Calculated properties

compound & symmetry & case & theory & remark & result \\
\hline
reduced-density amorphous InGaZnO$_{4}$ (ρ = 4.75 g cm⁻³) & - & O atom (bonded to 1 In, 1 Ga and 2 Zn; 3.39 Å from the defect) at interstitial H (charge -1; as a hydroxyl; nearest metals Ga at 2.6 Å, In at 2.9 Å, In at 3.0 Å, Ga at 3.8 Å and Zn at 3.8 Å) & HSE06 on r²SCAN geometries & such values missed their lab check; a learned potential made the glass; metals trap two of the electrons, and in HSE06 such forms are almost never as stable as charge +1 & C_Q(¹⁷O) 1.54 MHz \\
thermal-mode ALD of WSi$_{2}$, step 1 WCl$_{6}$, step 2 SiCl$_{4}$, step 3 H$_{2}$, on the Si-terminated tetragonal WSi$_{2}$(112) growth surface & - & doses: 10 Pa for 2 s then 100 Pa for 10 s then 100 Pa for 10 s, with 5 s purges & a mean-field microkinetic model on optB88-vdW//rev-vdW-DF2 (worse than guessing on published processes) & this model missed its lab check; some by-products' volatility is assumed; saturation is unsure, as dense layers rebuild the surface; no growth of WSi2, with solid WCl3 favoured; that may be false, as this functional puts deposition too far uphill & net Si atom uptake per ALD cycle at 200 °C 0.00 atoms/nm²; net W atom uptake per ALD cycle at 200 °C 0.00 atoms/nm² \\
amorphous In-Ga-Zn oxide (In:Ga:Zn = 2:1:1) & - & O atom (bonded to 3 In; 2.84 Å from the defect) at interstitial H (charge -1; as H on metal; nearest metals In at 1.9 Å, In at 2.0 Å, Ga at 3.2 Å, Ga at 3.3 Å and In at 3.3 Å) & HSE06 on r²SCAN geometries & such values missed their lab check; a learned potential made the glass; usually not the lowest form at this charge & C_Q(¹⁷O) 5.54 MHz \\
isolated slab with 6 metal-atom layers built from bulk P42/nmc HfO$_{2}$ in the (101) orientation & - & indexed on a 3.6 × 3.6 × 5.2 Å cell, bare, doped with 1 La for Hf and 1 F for O per 45 Å² cell, dopants in the second cation layer & r²SCAN+rVV10 & not checked against measurements; the doped film is only metastable; the k-mesh can miss a band edge & IP (surface near the dopants) 6.74 eV; ionisation energy of the far face 6.33 eV; χ (dopant-side surface) 2.98 eV; electron affinity χ on the far side of the film 2.57 eV; calculated band gap (counting any surface states) 3.8 eV \\
the gas-phase dissociation AsH2Me → AsH2 + CH3 & - & - & CCSD(T)//ωB97X-D3(BJ) & not checked against measurements & bond dissociation energy (BDE) at 0 K 2.62 eV \\
a-InGaZnO (In:Ga:Zn = 1:1:2) & - & O atom (bonded to 1 In and 3 Zn; 3.15 Å from the defect) at an O vacancy (charge 0; the missing O was bonded to 1 Ga and 3 Zn; nearest metals Ga at 1.4 Å, Zn at 1.7 Å, Zn at 2.0 Å, Zn at 2.2 Å and In at 2.9 Å) & LAK on r²SCAN geometries & such values missed their lab check; a learned potential made the glass & C_Q(¹⁷O) 1.96 MHz \\
β-Si3N4 & P63/m & vacancy of N next to a vacancy of Si, on the N site with 3 Si neighbours at a mean 1.73 Å, net spin 3 μB at charge +2 and 2 μB at charge +1 & DD-r²SCAN & the same atoms are lower as another defect; the spin is unsure; such values missed their lab check & PL FWHM (0 K, electron capture, initial charge +2) 0.53 eV \\
antiferrodistortive strontium titanate & - & complex of an interstitial H atom and a Ti monovacancy, charge -3 & DFT-r2SCAN & such values missed their lab check & O 1s E$_{B}$(defective) − E$_{B}$(pristine) in the initial-state picture for an atom 1.5 Å from the defect centre 0.26 eV; O 1s E$_{B}$(defective) − E$_{B}$(pristine) in the initial-state picture for an atom 2.0 Å from the defect centre -0.46 eV; O 1s E$_{B}$(defective) − E$_{B}$(pristine) in the initial-state picture for an atom 2.1 Å from the defect centre -0.49 eV; average change in oxygen 1s binding energy from its perfect-crystal value for 2 atoms 2.2 Å from the defect center (initial-state approximation) -0.54 eV; O 1s E$_{B}$(defective) − E$_{B}$(pristine) in the initial-state picture for an atom 2.6 Å from the defect centre -0.49 eV \\